With r2SCAN+rVV10, we obtain for a (0001) slab of Ce1 P1 Pd1 (space group P6$_3$/mmc) a work function of 2.6 eV.
With r²SCAN, we obtain for the (20-21) surface of HfTi2 (space group P6/mmm) a work function of 3.3 eV.